Computed values

Crystal & Case & Method & Remark & E$_{a}$,fwd [eV] & Reverse barrier [eV] \\
\hline
regular Al-O bonding site near the all-amorphous interface of Al$_{2}$O$_{3}$ on InGaZn$_{4}$O$_{7}$ & 1.3 Å into the amorphous Al2O3 from interface 2, total charge 0, reaction: among the atoms of Al-O + HF, a step that breaks Ga-O, In-O, Zn-F, Zn-O, O-Al, O-H, Al-O and Al-O and forms In-O, Zn-O, O-Al, O-H, O-Al, Al-O, Al-F and Al-F & r2SCAN+rVV10 & one path at one site in one model; a more direct path may be much lower; more than one step, with one saddle converged; not checked against measurements & 1.77 & 1.38 \\